HSE06 run on rhombohedral BaTiO3 finished: calculated E_g = 3.84 eV; vs experimental value: BaTiO3 (P4mm): band gap = 3.1 eV (bulk)
PBE run on Y4N3F3 (C2) finished: average electron effective mass = 0.58 mₑ
PET-OMat-S (machine-learned potential) run on Mg2SiGeO6 (R3) finished: elastic stiffness coefficient c44 = 83.35 GPa, Poisson's ratio (Voigt–Reuss–Hill average) = 0.253, longitudinal sound velocity v_l (polycrystalline) = 8.577 km s⁻¹, polycrystalline transverse sound velocity = 4.933 km s⁻¹, elastic Debye temperature θ_D = 768.2 K
rigid-ion Morse (force field) run on Sn2GeSiO8 (Pmmm), +1% biaxial strain in the (100) plane finished: volume per atom = 10.6 A^3/atom
PBEsol run on ordered Al0.5In0.5N (Pm), Pm order with 44% unlike pairs finished: ΔH_f = -0.47 eV per atom
PET-OMAD-S (machine-learned potential) run on Ti2PtS2Se4 (P3m1) (remark: doubtful: it includes the strain energy of another functional's geometry) finished: ΔH_f = -0.92 eV per atom
PBE run on tetragonal double perovskite Sr2CdWO6 (I4/m), at 10 GPa finished: volume per atom = 13.2 A^3/atom
PET-MAD-S 1.6 (machine-learned potential) run on TaWMo3P5 (P3m1) finished: polycrystalline shear modulus in the Voigt-Reuss-Hill approximation = 126.1 GPa, polycrystalline Young's modulus (Hill) = 312.8 GPa, elastic stiffness coefficient c11 = 320.9 GPa, elastic stiffness coefficient c12 = 97.53 GPa, elastic stiffness coefficient c13 = 144.1 GPa, elastic stiffness coefficient c33 = 424.2 GPa
MACE-MPA-0 (machine-learned potential) run on AgCrSSe (R3m) finished: bulk modulus K = 69 GPa
SevenNet-0 (machine-learned potential) run on RbKDy2S4 (C2/m), -1% biaxial strain in the (001) plane finished: strain energy E_s = 1.559 meV/atom, mean biaxial stress (tension positive) = -0.940 GPa
r²SCAN+D3(BJ) run on ordered Ga0.4Al0.6As (R3m) finished: average electron effective mass = 0.11 mₑ
LAK run on L12 Ag3In finished: Poisson's ratio (Voigt–Reuss–Hill average) = 0.356, longitudinal sound velocity v_l (polycrystalline) = 3.183 km s⁻¹, polycrystalline transverse sound velocity = 1.506 km s⁻¹, elastic Debye temperature θ_D = 184.3 K